r2SCAN+rVV10 run on clean Si(001) 2×1, reaction GeH2(g) → GeH2* (addition to dangling bonds; the Ge atom bridges the two sites) at neighbouring atoms of two dimers in one row (bare Si and bare Si), slab model with a 2.36 nm² lateral cell (remark: not checked against measurements; one of the step's bonds has already formed) finished: adsorption energy before reaction, E(adsorbed) − E(separated) = -3.11 eV
RPBE//r2SCAN+rVV10 run on a-SiO₂ surface, OH coverage 4.1 nm⁻², reaction O-H* + SiH2I2 → O-SiH2I* + HI (first ligand exchange), slab model with a 1.45 nm² lateral cell (remark: not checked against measurements; one patch of a glass that a learned potential made) finished: adsorption energy before reaction, E(adsorbed) − E(separated) = 0.20 eV, reaction energy from separated reactants to separated products = 0.09 eV, E_rxn at the most stable site found (separated products vs. separated reactants) = -0.03 eV, energy of the adsorbed products relative to the separated reactants, before desorption = 0.20 eV, energy cost of desorbing the gaseous product from the surface = -0.10 eV